{"compound": "freestanding anatase-phase (I41/amd) TiO2 nanosheet with (101) faces and 6 cation layers", "system": "1 Zr (on Ti) per 39 Å² 2×1 cell, clean faces, dopants at the film centre", "method": "PBEsol on r2SCAN+rVV10 geometries", "remark": "not checked against measurements", "solution energy (taking up monoclinic ZrO2 and giving off rutile TiO2) [eV per Zr]": 0.586, "magnitude of the change in the vacuum-level step ΔE_vac due to doping [eV]": 0.07}